Calculated properties

compound  space group  case  functional  remark  work function [eV]
(11-20)-oriented Al2CaPt surface  #160  6.5 Å thick film  DFT-LDA  -  3.72
(10-10)-oriented Ca2MgRh3 surface  #194  4.7 Å thick film  GGA-PBEsol  -  2.90
(10-10)-oriented AlFe3Y2 surface  #194  8.9 Å thick film  r2SCAN meta-GGA  -  2.91
(110)-oriented NiPdSb surface  #216  10.4 Å thick film  r2SCAN+rVV10  -  4.79
(100)-oriented Pd3Pt4 surface  #71  6.9 Å thick film  GGA-PBEsol  -  4.98
Ti4InGa  C2/m  (100) surface, 13.5 Å film  DFT-LDA  -  3.36
Ba3MnSb2O6  P-3m1  (10-10) surface, 15.0 Å film  r2SCAN meta-GGA  -  3.19
(100)-oriented Ni5Pt4 surface  #139  15.6 Å thick film  HSE06 hybrid DFT  doubtful: the cells may be in different spin or electronic states, so their differences needn't come from the stated change  4.57
(110)-oriented Co2Cu2Pt surface  #71  6.3 Å thick film  HSE06 hybrid DFT  doubtful: the cells may be in different spin or electronic states, so their differences needn't come from the stated change  4.76
Ge4ScTi  -  (010) slab, thickness: approx. 9 Å, indexing: ordered cell  HSE06 hybrid DFT  -  4.29
Cl6Cu2Mo  #148  atomically thin sheet, 2L  DFT-LDA  -  5.91
Sc4Ru2ZnGa  R-3m  (11-20) surface, 11.4 Å film  rev-vdW-DF2  -  3.97
Mo2ReS5Te  #8  atomically thin sheet, 2L  HSE06+D3(BJ)  doubtful  4.77
(100)-oriented GaLa4Sb surface  #15  12.3 Å thick film  r2SCAN meta-GGA  -  2.60
Pd5Se2Sn  -  atomically thin sheet  GGA-PBEsol  -  4.77
TaCu5  P4/mmm  (101) surface, 5.2 Å film  r2SCAN+SOC  -  4.57
(10-10)-oriented AgCa2 surface  #189  7.1 Å thick film  r2SCAN+SOC  -  2.74
(11-20)-oriented C2Ga2MnMo3 surface  #156  7.5 Å thick film  HSE06 hybrid DFT  -  4.00
Sc3Pd2Zn3  P-62m  (10-10) surface, 17.9 Å film  r2SCAN+D3(BJ)  -  3.38
V8W  I4/mmm  (101) surface, 8.5 Å film  r2SCAN+D3(BJ)  -  3.92
(001)-oriented Ni4P2Sr surface  #136  5.2 Å thick film  r2SCAN+rVV10  -  3.39
CoTe  P4/nmm  sheet, 4 layers  DFT-LDA  -  4.33
(100)-oriented GeMgSr surface  #62  15.5 Å thick film  SCAN  -  4.23
(100)-oriented Cu8P surface  #139  7.6 Å thick film  vdW-DF2  doubtful  4.65
BaLa2Co  R3m  (11-20) surface, 6.1 Å film  HSEsol  -  2.28
(100)-oriented CuF3Fr surface  #140  13.3 Å thick film  vdW-DF2  -  6.59
(100)-oriented Ge2LaPtRh surface  #129  8.5 Å thick film  r2SCAN+SOC  -  4.04
(010)-oriented Ag2GaSr2 surface  #15  12.1 Å thick film  HSE06 hybrid DFT  -  2.86
CaZnGe  P63/mmc  (11-20) surface, 6.4 Å film  GGA-PBEsol  -  4.13
(10-10)-oriented CN2Zr6 surface  #162  4.9 Å thick film  DFT-LDA  -  3.34
(10-10)-oriented Cu6La2Sr surface  #191  19.1 Å thick film  r2SCAN meta-GGA  -  3.30
La2Sc  -  (110) slab, ~10 Å thick  r2SCAN meta-GGA  -  2.88